compound & space group & system & method & remark & result \\
\hline
RuMnNbTi & P4mm, No. 99 & Re incorporated on the Mn sublattice, substituted fraction x = 1/8 & HSE06 & doubtful: it includes the strain energy of another functional's geometry & substitution energy E$_{sub}$ -1.79 eV \\
CaPS$_3$ & - & neutral vacant Ca site in a sheet, 40 atoms per supercell & LDA & doubtful & electron affinity χ 6.84 eV \\
AlRhRuTi & F$\bar{4}$3m, No. 216 & Si incorporated on the Al sublattice, substituted fraction x = 1/8 & r²SCAN+SOC & - & substitution energy E$_{sub}$ 0.52 eV \\
Y$_6$Ge$_2$SnSe$_3$ & P$\bar{1}$, No. 2 & Sb incorporated on the Ge sublattice, substituted fraction x = 1/6 & LDA & - & average DOS within approximately ±0.4 eV of the Fermi level 0.249 states/eV per atom \\
(10$\bar{1}$0) Al$_3$Au$_2$IrHf$_3$ surface & P$\bar{6}$2m, No. 189 & 5.8 Å slab & PET-OMAD-S (machine-learned potential) & - & surface formation energy 1.96 J/m^2 \\
(10$\bar{1}$0) Ag$_5$Au surface & P$\bar{6}$2m, No. 189 & 4.3 Å slab & r2SCAN & doubtful & average DOS within approximately ±0.2 eV of the Fermi level 0.333 states/eV per atom \\
(1 0 0) Zn$_2$SnCdTe$_4$ surface & I$\bar{4}$, No. 82 & 16.3 Å slab & PBEsol & - & ionization potential (IP) 5.04 eV \\
LaF3 & P-3c1 & Cl substituting for F (next to 6 F and 3 La), 1 in 54 & HSE06 & - & lattice parameter along the a axis 7.256 Å; c 7.334 Å; ⟨d⟩ from the doped site to its 9 NNs 2.894 Å; relative change in mean atomic volume 1.290 % \\
Hg$_3$Cd$_4$Se$_2$Te$_5$ & P1, No. 1 & - & HSE06 & - & theoretical widest DOS gap near the Fermi level E$_F$ 0.594 eV; theoretical HOMO-LUMO gap 0.594 eV \\
ordered In$_{0.2}$Ga$_{0.8}$As$_{0.4}$Sb$_{0.6}$ & R3m, No. 160 & - & r²SCAN+SOC & doubtful: it includes the strain energy of another functional's geometry & heat of formation -0.29 eV atom⁻¹ \\
(0 0 1) Sc$_2$SbSe surface & Pnma, No. 62 & 6.7 Å slab & HSE06 & doubtful: it includes the strain energy of another functional's geometry & surface formation energy 1.32 J/m^2 \\
GaFe$_6$V & P4/mmm, No. 123 & Cd incorporated on the Ga sublattice, substituted fraction x = 1/4 & r2SCAN & doubtful & average DOS within approximately ±0.4 eV of the Fermi level 0.588 states/eV per atom; spin polarisation in the vicinity of the Fermi level -26.19 %; M$_{tot}$ per cell 52.85 μB; maximum spin magnetic moment on a single atom 2.753 μB \\